Computed values

Task: estimate the PBEsol+DMFT result for LaMnFePb2 (I-4m2) (remark: not the ground state).
Answer: largest lasting moment of a d shell in the paramagnet 3.707 μB and largest instantaneous moment of a d shell 3.814 μB

Q: What does PBEsol+DMFT give for FeB-type titanium monosilicide (Pnma, No. 62)?
A: The largest lasting moment of a d shell in the paramagnet is 0.019 μB, the largest instantaneous moment of a d shell is 1.638 μB and the mass enhancement of the quasiparticles is 1.135.

Q: What does PBEsol+DMFT give for V4CN3 (P2/m)?
A: The largest lasting moment of a d shell in the paramagnet is 0.176 μB, the largest instantaneous moment of a d shell is 1.708 μB and the mass enhancement of the quasiparticles is 1.285.

Task: estimate the PBEsol+DMFT result for cubic Co2Si (dicobalt silicide) (Fm-3m, No. 225) (+2% biaxial strain in the (001) plane).
Answer: largest lasting moment of a d shell in the paramagnet 0.282 μB, largest instantaneous moment of a d shell 1.397 μB and mass enhancement of the quasiparticles 1.559

Task: estimate the PBEsol+DMFT result for delafossite PdCoO2 (R-3m) (+1.2% shear strain between [11-20] and [0001]).
Answer: largest lasting moment of a d shell in the paramagnet 0.092 μB, largest instantaneous moment of a d shell 1.033 μB and mass enhancement of the quasiparticles 1.222

Task: estimate the PBEsol+DMFT result for NaRhSe2 (R-3m) (on the lattice of NaRhS2).
Answer: largest lasting moment of a d shell in the paramagnet 0.000 μB and largest instantaneous moment of a d shell 1.150 μB

Task: estimate the PBEsol+DMFT result for 3R-molybdenum diselenide (R3m, No. 160) (-2.4% uniaxial strain along [0001]).
Answer: largest lasting moment of a d shell in the paramagnet 0.013 μB and largest instantaneous moment of a d shell 1.757 μB

Q: What does PBEsol+DMFT give for tetragonal Ga3PdRh2 (P4/mmm, No. 123)?
A: The largest lasting moment of a d shell in the paramagnet is 0.024 μB, the largest instantaneous moment of a d shell is 1.172 μB and the mass enhancement of the quasiparticles is 1.067.